First-principles data

Mo substituting for Si at the (131) twin boundary in C54 TiSi2, one solute atom per 0.73 nm², with a the shortest axis and c the longest by RPBE (remark: not checked against measurements; the solute relaxes over 1 Å off that site) → ΔE$_{seg}$ for the lowest-energy segregation site, bulk TiSi$_{2}$ substitutional reference (negative = attractive) -0.97 eV